{"formula": "Zn2HfO4", "sg": "C2/m", "xc": "the study of doping limits (r2SCAN, against HSE06's band edges)", "n-type doping limit below the CBM [eV]": 0.37, "p-type doping limit relative to the valence band maximum [eV]": 1.40, "lower of the two doping limits, each measured into the gap from its band edge [eV]": 0.37}
{"formula": "TiSn3O8", "sg": "Immm", "xc": "the study of doping limits (r2SCAN, against HSE06's band edges)", "n-type doping limit below the CBM [eV]": -0.71, "p-type doping limit relative to the valence band maximum [eV]": 0.91, "lower of the two doping limits, each measured into the gap from its band edge [eV]": -0.71}
{"formula": "ordered AlSb0.125P0.875", "sg": "F-43m", "xc": "the study of doping limits (r2SCAN, against HSE06's band edges)", "n-type doping limit below the CBM [eV]": -1.13, "p-type doping limit relative to the valence band maximum [eV]": -0.31, "lower of the two doping limits, each measured into the gap from its band edge [eV]": -1.13}
{"formula": "Bi2SnTe4", "sg": "R-3m", "xc": "the study of doping limits (r2SCAN+rVV10, against HSE06's band edges)", "n-type doping limit below the CBM [eV]": 0.31, "p-type doping limit relative to the valence band maximum [eV]": 0.07}
{"formula": "ZnO", "xc": "the study of doping limits (r2SCAN, against HSE06's band edges)", "n-type doping limit below the CBM [eV]": -1.867, "p-type doping limit relative to the valence band maximum [eV]": 0.03}
{"formula": "Ga9As8N", "sg": "P1", "xc": "the study of doping limits (r2SCAN, against HSE06's band edges)", "n-type doping limit below the CBM [eV]": -0.20, "p-type doping limit relative to the valence band maximum [eV]": -0.51}
{"formula": "Be2Sn2AsP3", "sg": "C2", "xc": "the study of doping limits (r2SCAN, against HSE06's band edges)", "n-type doping limit below the CBM [eV]": 0.11, "p-type doping limit relative to the valence band maximum [eV]": -0.18}
{"formula": "K3SbO4", "sg": "P2/c", "xc": "the study of doping limits (r2SCAN, against HSE06's band edges)", "n-type doping limit below the CBM [eV]": 1.25}
{"formula": "MgCdTeSe", "sg": "R3m", "xc": "the study of doping limits (r2SCAN+rVV10, against HSE06's band edges)", "n-type doping limit below the CBM [eV]": -0.13, "p-type doping limit relative to the valence band maximum [eV]": -0.41}
{"formula": "Rb2CN2", "sg": "C2/m", "xc": "the study of doping limits (r2SCAN, against HSE06's band edges)", "n-type doping limit below the CBM [eV]": 0.82, "p-type doping limit relative to the valence band maximum [eV]": 1.31, "larger of the n-type and p-type doping limits [eV]": 1.31}
{"formula": "MgCd2Te3", "sg": "Cc", "xc": "the study of doping limits (r2SCAN, against HSE06's band edges)", "n-type doping limit below the CBM [eV]": -0.14, "p-type doping limit relative to the valence band maximum [eV]": 0.03}
{"formula": "Al2SiTe", "sg": "I-42d", "xc": "the study of doping limits (r2SCAN+rVV10, against HSE06's band edges)", "n-type doping limit below the CBM [eV]": 0.04, "p-type doping limit relative to the valence band maximum [eV]": 0.50}
{"formula": "Au2Ga2Te3Se", "sg": "C2", "xc": "the study of doping limits (r2SCAN+rVV10, against HSE06's band edges)", "n-type doping limit below the CBM [eV]": 0.278}
{"formula": "Al4SnC4", "sg": "P6_3mc", "xc": "the study of doping limits (r2SCAN, against HSE06's band edges)", "n-type doping limit below the CBM [eV]": 1.91, "p-type doping limit relative to the valence band maximum [eV]": 0.41}
{"formula": "Ba3Sb4", "sg": "Fdd2", "xc": "the study of doping limits (r2SCAN+rVV10, against HSE06's band edges)", "n-type doping limit below the CBM [eV]": -0.63, "p-type doping limit relative to the valence band maximum [eV]": -0.27}
{"formula": "BaZrTeO6", "sg": "P-31c", "xc": "the study of doping limits (r2SCAN, against HSE06's band edges)", "n-type doping limit below the CBM [eV]": 1.03, "p-type doping limit relative to the valence band maximum [eV]": 2.22}